DFT results

compound, space group, system, functional, remark, result
Co3Zn(110) surface, "P4/mmm, tetragonal", 3.6 Å slab, PBEsol+DMFT, -, largest lasting moment of a d shell in the paramagnet 1.444 μB; largest instantaneous moment of a d shell 1.811 μB; mass enhancement of the quasiparticles 4.648
Fe3Si4, "C2/m, monoclinic", -, PBEsol+DMFT, -, largest lasting moment of a d shell in the paramagnet 0.980 μB; largest instantaneous moment of a d shell 1.869 μB; mass enhancement of the quasiparticles 1.946
ZrTiSi(001) surface, "I4/mmm, tetragonal", 14.7 Å slab, PBEsol+DMFT, -, largest lasting moment of a d shell in the paramagnet 0.323 μB; largest instantaneous moment of a d shell 1.653 μB; mass enhancement of the quasiparticles 1.207
Mn2FeGaC, P2/m, "N substituting for C, 1 in 6", PBEsol+DMFT, -, largest lasting moment of a d shell in the paramagnet 2.713 μB; largest instantaneous moment of a d shell 3.107 μB
FePt2Zn, "P4/mmm, tetragonal", "Au_Fe, site fraction 1/8", PBEsol+DMFT, -, largest lasting moment of a d shell in the paramagnet 2.838 μB; largest instantaneous moment of a d shell 2.981 μB
CoPt8(100) surface, "I4/mmm, tetragonal", 12.4 Å slab, PBEsol+DMFT, -, largest lasting moment of a d shell in the paramagnet 1.766 μB; largest instantaneous moment of a d shell 1.981 μB
CaCoCuGe2, I-4m2, "neutral Ge-on-Co antisite, 25-atom cell", PBEsol+DMFT, -, largest lasting moment of a d shell in the paramagnet 0.389 μB; largest instantaneous moment of a d shell 1.405 μB
VZn7, "Fm-3m, cubic", -, PBEsol+DMFT, -, largest lasting moment of a d shell in the paramagnet 1.425 μB; largest instantaneous moment of a d shell 2.461 μB
tetragonal VIr, -, "Ga_Ir, 25% Ga doping", PBEsol+DMFT, -, largest lasting moment of a d shell in the paramagnet 0.310 μB; largest instantaneous moment of a d shell 1.888 μB
MnFeSi, "P-62m, hexagonal", -, PBEsol+DMFT, -, largest lasting moment of a d shell in the paramagnet 2.803 μB; largest instantaneous moment of a d shell 3.126 μB
NiCuAg5Zn, "Pmmm, orthorhombic", -, PBEsol+DMFT, -, largest lasting moment of a d shell in the paramagnet 0.369 μB; largest instantaneous moment of a d shell 0.977 μB; mass enhancement of the quasiparticles 1.769
Co2In3, "P-3m1, trigonal", -, PBEsol+DMFT, -, largest lasting moment of a d shell in the paramagnet 0.403 μB; largest instantaneous moment of a d shell 1.432 μB; mass enhancement of the quasiparticles 1.674
RbCrCl3, C2/c, -, PBEsol+DMFT, not the ground state, largest lasting moment of a d shell in the paramagnet 3.950 μB; largest instantaneous moment of a d shell 4.001 μB
L12 Ni3Ge, -, "As_Ge, 12.5% As doping", PBEsol+DMFT, -, largest lasting moment of a d shell in the paramagnet 0.072 μB; largest instantaneous moment of a d shell 1.004 μB
YFe2Ge2, "I4/mmm, tetragonal", -, PBEsol+DMFT, -, largest lasting moment of a d shell in the paramagnet 0.639 μB; largest instantaneous moment of a d shell 1.841 μB
LaCo2P2, "P4/nmm, tetragonal", -, PBEsol+DMFT, -, largest lasting moment of a d shell in the paramagnet 0.412 μB; largest instantaneous moment of a d shell 1.449 μB; mass enhancement of the quasiparticles 1.571